DFT results

formula  system  functional  remark  result
wurtzite AlN with Gd on 33.3% of the cation sites  (0001) film at 0% biaxial strain, one quasi-random Al32Gd16N48 cell, single domain  PBEsol  not checked against measurements  elastic constant C11 234 GPa; elastic constant C12 124 GPa; elastic constant C13 117 GPa; elastic constant C33 220 GPa; elastic constant C44 65 GPa
argutite (germanium(IV) oxide)  P(O)  DD-RSH-CAM  an unsure finite-size correction; the host's gap may be too wide; this method missed its lab check  (+5/+3) thermodynamic transition level above the valence band edge 3.10 eV; (+5/+3) thermodynamic transition level below the conduction band edge 2.14 eV